Computed values

orthorhombic ordered Ga0.2Al0.8N (Imm2), C replacing N (next to 2 Al and 2 Ga), 10% C-doped by DFT (PBEsol) (remark: doubtful) → total spin moment m_s of the cell 0.499 μB, largest local magnetic moment (spin contribution) 0.127 μB
hexagonal Co3Zn2O8 (P63mc), neutral Zn on the Co site, supercell size: 26 atoms by r²SCANh → total spin moment m_s of the cell 7 μB, largest local magnetic moment (spin contribution) 0.803 μB
Cr2F5 (C2/c), neutral Cr vacancy (6-fold site), 28-atom cell by DFT (PBEsol) → total spin moment m_s of the cell 22 μB, largest local magnetic moment (spin contribution) 2.458 μB
Ga2Al2Se3S (P3m1), Cl substituting for S (site 1 of 2), 12.5% Cl by vdW-DF2 (remark: doubtful: the moment doesn't fit the electron count, so bands are partly filled on this k-mesh) → total spin moment m_s of the cell 0.778 μB, largest local magnetic moment (spin contribution) 0.156 μB
rhombohedral TiVO3 (R-3), neutral vanadium self-interstitial, supercell size: 40 atoms by DFT (PBE) (remark: not the ground state; doubtful: the moment doesn't fit the electron count, so bands are partly filled on this k-mesh) → total spin moment m_s of the cell 13.14 μB, largest local magnetic moment (spin contribution) 1.645 μB
hexagonal boron nitride (P-6m2), O replacing N (site 1 of 2), site fraction 1/18 by rev-vdW-DF2 (remark: doubtful: the moment doesn't fit the electron count, so bands are partly filled on this k-mesh) → total spin moment m_s of the cell 0.874 μB, largest local magnetic moment (spin contribution) 0.068 μB
MgZnO2 (P3m1), Fe substituting for Zn (site 2 of 3), 11.1% Fe by DFT (PBEsol) (remark: doubtful: the moment doesn't fit the electron count, so bands are partly filled on this k-mesh) → total spin moment m_s of the cell 4.462 μB, largest local magnetic moment (spin contribution) 3.344 μB
3R-silver indium oxide, neutral vacant In site, supercell size: 28 atoms by PW91 (remark: doubtful: the moment doesn't fit the electron count, so bands are partly filled on this k-mesh) → total spin moment m_s of the cell 1.12 μB, largest local magnetic moment (spin contribution) 0.122 μB
rhombohedral Y2AlN3 (R3), neutral vacant N site (next to 1 Al and 3 Y), supercell size: 24 atoms by DFT (PBEsol) → total spin moment m_s of the cell 0.998 μB, largest local magnetic moment (spin contribution) 0.131 μB
stannite Cu2HgSiTe4 (I-42m), Sb substituting for Hg, 1 in 4 by LDA+U (remark: doubtful) → total spin moment m_s of the cell 0.003 μB, largest local magnetic moment (spin contribution) 0.000 μB
W2SSe3 (P3m1), Sb substituting for Se (site 2 of 3), 1 in 12 by PBE+D3(BJ) (remark: doubtful) → total spin moment m_s of the cell 0.262 μB, largest local magnetic moment (spin contribution) 0.041 μB
hexagonal lithium peroxide (P63/mmc), P replacing O, site fraction 1/16 by revPBE+D3(BJ) → total spin moment m_s of the cell 1 μB, largest local magnetic moment (spin contribution) 0.491 μB
triclinic ordered Hf0.5Zr0.5Cl4 (P1), S replacing Cl (site 4 of 4), site fraction 1/24 by r²SCAN+rVV10 → total spin moment m_s of the cell 1 μB, largest local magnetic moment (spin contribution) 0.508 μB
scheelite strontium tungstate (I41/a), N replacing O, 12.5% N-doped by AM05 → total spin moment m_s of the cell 1 μB, largest local magnetic moment (spin contribution) 0.505 μB
rhombohedral ScGa2AlO6 (R3), Mg replacing Ga (site 2 of 2), site fraction 1/8 by optB88-vdW → total spin moment m_s of the cell 0.998 μB, largest local magnetic moment (spin contribution) 0.082 μB
rhombohedral In2GaAlO6 (R3), neutral vacant In site (site 1 of 2), supercell size: 40 atoms by DFT (PBEsol) → total spin moment m_s of the cell 2.998 μB, largest local magnetic moment (spin contribution) 0.385 μB
trigonal YCuZnP2 (P3m1), Hf replacing Y, site fraction 1/6 by HSEsol (remark: doubtful) → total spin moment m_s of the cell 0.493 μB, largest local magnetic moment (spin contribution) 0.075 μB
monoclinic TlInP2S7 (C2), Ge replacing P, 25% Ge-doped by DFT (PBEsol) → total spin moment m_s of the cell 1 μB, largest local magnetic moment (spin contribution) 0.249 μB
Al4PAsSb2 (R3m), neutral Al vacancy (next to 1 As and 3 Sb), 32-atom cell by PBE+D3 (remark: doubtful) → total spin moment m_s of the cell 0.099 μB, largest local magnetic moment (spin contribution) 0.037 μB
hexagonal titanium orthosilicate (P-6m2), neutral vacant Si site, supercell size: 36 atoms by DFT (PBE) → total spin moment m_s of the cell 4 μB, largest local magnetic moment (spin contribution) 0.782 μB
M'-type yttrium tantalate, neutral vacant Y site, supercell size: 24 atoms by DFT (PBEsol) → total spin moment m_s of the cell 3.001 μB, largest local magnetic moment (spin contribution) 0.462 μB
CrAl3O6 (R3), Cd substituting for Al (site 2 of 3), 1 in 12 by DFT (PBE) → total spin moment m_s of the cell 11 μB, largest local magnetic moment (spin contribution) 2.726 μB
AlSb (P3m1), Sn substituting for Al, 1 in 18 by mBJ (remark: doubtful) → total spin moment m_s of the cell 0.494 μB, largest local magnetic moment (spin contribution) 0.047 μB
trigonal W2SSeTe2 (P3m1), neutral Te on the W site (next to 3 S and 3 Te), supercell size: 24 atoms by DFT (r2SCAN) (remark: doubtful) → total spin moment m_s of the cell 0.231 μB, largest local magnetic moment (spin contribution) 0.055 μB
monoclinic In2Al3As4Sb (Cm), neutral Sb self-interstitial, supercell size: 30 atoms by PBE+D4 (remark: doubtful: the moment doesn't fit the electron count, so bands are partly filled on this k-mesh) → total spin moment m_s of the cell 0.557 μB, largest local magnetic moment (spin contribution) 0.352 μB
trigonal Na5LiF6 (P-3m1), neutral vacant F site (site 2 of 3), supercell size: 36 atoms by vdW-DF-cx (remark: doubtful) → total spin moment m_s of the cell 1 μB
WO3 (P4/nmm), Nb substituting for W, 25% Nb by DFT (PBEsol) (remark: doubtful) → total spin moment m_s of the cell 0.205 μB, largest local magnetic moment (spin contribution) 0.021 μB
tetragonal ordered Cd0.5Zn0.5O (P-4m2), neutral vacant Cd site, 32-atom supercell, -2.4% in-plane biaxial strain, (001)-oriented in the ordered crystal's frame by DFT (PBEsol) (remark: doubtful: the moment doesn't fit the electron count, so bands are partly filled on this k-mesh) → total spin moment m_s of the cell 1.618 μB, largest local magnetic moment (spin contribution) 0.206 μB
monoclinic SnGeSiN4 (Cm), neutral vacant Ge site (6-fold site), supercell size: 28 atoms by DFT-LDA (remark: doubtful: the moment doesn't fit the electron count, so bands are partly filled on this k-mesh) → total spin moment m_s of the cell 3.816 μB, largest local magnetic moment (spin contribution) 0.210 μB
orthorhombic osmium diantimonide (Pnnm), Nb replacing Os, site fraction 1/8 by DFT (PBEsol) (remark: doubtful: the moment doesn't fit the electron count, so bands are partly filled on this k-mesh) → total spin moment m_s of the cell 0.852 μB, largest local magnetic moment (spin contribution) 0.391 μB
monoclinic Sc5In2N7 (C2/m), neutral vacant In site, supercell size: 28 atoms by DFT (PBEsol) (remark: doubtful) → total spin moment m_s of the cell 0.027 μB, largest local magnetic moment (spin contribution) 0.004 μB
O3-NaRhO2 (R-3m), Mg replacing Na, 25% Mg doping, -3% biaxial strain in the (0001) plane by vdW-DF-cx → total spin moment m_s of the cell 1 μB, largest local magnetic moment (spin contribution) 0.772 μB